## S1 Sb2 Se1 Te1 (space group P2₁/m)
r2SCAN+D3(BJ) results
calculated energy gap: 0.25 eV

## Ag1 I1 Te1 (100) (space group C2/m), film thickness 10.9 Å
DFT-PBEsol results
calculated energy gap: 0.39 eV